r²SCAN predicts that ReB3 in R-3m ((0001) plane strained biaxially by +3%, remaining dimensions unchanged) has an electronic DOS in a window of about ±0.2 eV centered on the Fermi energy of 0.358 states/eV per atom and an average in-plane stress (σxx + σyy)/2 (tensile > 0) of 18.15 GPa.

SCAN gives Pd2Pt2Al in I4/mmm (+3% uniaxial strain along [100]) an electronic DOS in a window of about ±0.2 eV centered on the Fermi energy of 0.955 states/eV per atom.